Relaxed structures from a DFT study of Al on Ga's site next to Mg on Ga's site in Ga2O3 (C2/m); on the Ga site with 6 O at a mean 2.00 Å and the Ga site with 6 O at a mean 2.00 Å

They can include metastable forms, forms that only their symmetry keeps from distorting, and reference structures, such as a clean host or a free molecule. Many lattices were held, and may come from another functional. Learned potentials proposed many of the starting structures, and made any amorphous part.

A supercell with the defect (1 Al, 66 Ga, 1 Mg and 102 O atoms, charge +1, net moment 2 μB), relaxed in HSE06:
170
Lattice="-3.3507 -4.5598 -11.2842 -1.3888 -12.1593 5.641 -10.8679 6.0797 -5.6454" pbc="T T T"
Ga -13.52 1.519 -15.273
O -13.05 -4.566 -13.516
O -13.052 -1.521 -13.512
O -13.06 1.514 -13.495
Ga -10.174 0 -12.95
Ga -10.162 -3.043 -12.947
O -9.186 -1.518 -12.656
O -9.187 -4.567 -12.649
Ga -13.396 -6.092 -12.365
Ga -13.384 -3.045 -12.386
Ga -13.396 -0.003 -12.355
O -11.518 -6.078 -11.647
O -5.382 -4.56 -11.643
O -11.51 -3.042 -11.646
O -11.517 -0.008 -11.649
O -13.557 -4.553 -10.967
O -13.559 -1.53 -10.952
O -13.57 -7.595 -10.923
O -7.441 -6.079 -10.913
O -7.438 -3.041 -10.917
Ga -11.689 -10.632 -10.239
Ga -11.691 -7.592 -10.242
Ga -5.55 -6.07 -10.23
Ga -11.674 -4.553 -10.242
Ga -5.546 -3.039 -10.235
Ga -11.672 -1.531 -10.243
Ga -11.691 1.505 -10.237
O -9.783 -7.582 -9.902
O -3.639 -6.081 -9.911
O -9.776 -4.551 -9.899
O -9.776 -1.527 -9.901
O -9.784 1.506 -9.905
Ga -8.801 -9.104 -9.611
Ga -8.78 -6.07 -9.618
Ga -8.769 -3.039 -9.618
Ga -8.782 -0.006 -9.622
O -12.012 -12.161 -9.085
O -12.038 -9.107 -9.081
O -5.898 -7.596 -9.079
O -12.065 -6.054 -9.074
O -5.886 -4.557 -9.07
O -12.081 -3.04 -9.054
O -5.89 -1.519 -9.08
O -12.063 -0.028 -9.075
O -12.032 3.018 -9.066
O -8.325 -12.15 -7.852
O -8.309 0.003 -7.854
O -8.321 -9.115 -7.847
O -8.317 -6.079 -7.847
O -8.314 -3.037 -7.847
Ga -5.441 -10.636 -7.323
Ga -11.578 -9.119 -7.306
Ga -5.444 -7.601 -7.31
Ga -11.553 -6.081 -7.309
Ga -5.432 -4.561 -7.294
Ga -11.536 -3.033 -7.284
Ga -5.427 -1.513 -7.31
Ga -11.561 0.005 -7.308
Ga -11.564 3.037 -7.294
O -4.449 -12.153 -7.018
O -10.585 -10.634 -7.016
O -4.445 -9.119 -7.001
O -10.58 -7.602 -7.024
O -4.446 -6.088 -7.008
O -10.564 -4.563 -7.025
O -4.448 -3.038 -7.001
O -10.561 -1.506 -7.023
O -10.574 1.517 -7.015
O -10.576 4.555 -7.014
Ga -8.664 -13.676 -6.698
Ga -8.672 -10.636 -6.694
Ga -8.67 -7.596 -6.693
Ga -8.656 -4.556 -6.692
Ga -2.54 -3.066 -6.681
Ga -8.647 -1.515 -6.693
Ga -8.657 1.52 -6.694
O -6.779 -13.676 -6.013
O -6.771 -10.634 -6.012
O -12.912 -9.124 -5.999
O -6.776 -7.604 -6.003
O -12.916 -6.065 -6.037
O -6.776 -4.56 -6.001
O -6.759 -1.516 -6.006
O -6.77 1.521 -6.007
O -8.84 -12.16 -5.287
O -8.844 -9.122 -5.283
O -8.839 -6.081 -5.283
O -2.709 -4.574 -5.263
O -8.823 -3.038 -5.281
O -8.819 0.002 -5.286
O -8.818 3.041 -5.289
O -2.705 -1.55 -5.243
Ga -6.961 -12.167 -4.61
Ga -6.978 -9.114 -4.597
Ga -13.063 -7.622 -4.569
Ga -6.964 -6.07 -4.6
Ga -6.937 -3.043 -4.587
Ga -6.937 -0.001 -4.594
Ga -6.921 3.044 -4.601
O -5.024 -15.197 -4.264
O -5.04 -12.176 -4.279
O -5.039 -9.109 -4.255
O -11.16 -7.608 -4.281
O -5.045 -6.059 -4.283
O -11.159 -4.562 -4.28
O -11.158 -1.518 -4.285
O -5.028 -0.007 -4.277
O -11.152 1.521 -4.285
Ga -4.084 -10.65 -4.155
O -5.026 -3.053 -4.245
Ga -4.078 -7.574 -4.125
Ga -4.029 -13.687 -3.962
Ga -10.182 -9.132 -3.982
Ga -10.178 -6.084 -3.983
Ga -10.172 -3.042 -3.995
Ga -4.06 -1.527 -3.953
Ga -10.167 -0.003 -4.003
Ga -10.16 3.042 -4.003
Ga -4.028 -4.562 -3.935
O -7.29 -10.646 -3.458
O -7.285 -7.585 -3.443
O -7.276 -4.566 -3.424
O -7.274 -1.523 -3.435
O -7.26 1.525 -3.439
O -3.636 -10.672 -2.29
O -3.601 -13.685 -2.18
O -9.707 -9.123 -2.215
O -3.67 -7.447 -2.244
O -9.719 -6.085 -2.212
O -9.713 -3.046 -2.219
O -3.577 -1.518 -2.192
O -3.589 1.518 -2.2
O -3.625 -4.595 -2.146
Ga -6.847 -10.624 -1.68
Ga -6.825 -7.604 -1.667
Ga -6.797 -4.581 -1.657
Ga -6.824 -1.527 -1.659
O -5.816 -12.135 -1.404
O -5.841 -9.122 -1.449
O -5.76 -6.106 -1.377
O -11.968 -4.553 -1.382
O -5.836 -3.045 -1.358
Ga -10.049 -7.603 -1.055
Ga -10.052 -4.565 -1.057
Ga -3.927 -3.026 -1.041
Ga -3.924 0.005 -1.035
Ga -3.954 -12.245 -0.927
Mg -3.969 -9.095 -0.879
Al -3.946 -5.98 -0.915
O -2.014 -9.106 -0.366
O -8.156 -7.591 -0.37
O -2.091 -6.086 -0.426
O -8.154 -4.568 -0.374
O -2.041 -3.049 -0.355
O -4.088 -10.719 0.381
O -4.096 -7.453 0.359
O -10.219 -6.078 0.357
O -4.105 -4.577 0.37
Ga -2.198 -10.638 1.039
Ga -2.201 -7.596 1.023
Ga -2.193 -4.542 1.053
O -6.381 -9.109 1.338
O -6.434 -6.06 1.37
Ga -5.428 -10.648 1.669
Ga -5.425 -7.568 1.657
O -2.52 -12.169 2.203
O -2.565 -9.111 2.191
O -2.512 -6.067 2.185
Ga -2.08 -12.158 3.982
Ga -2.091 -9.115 3.967
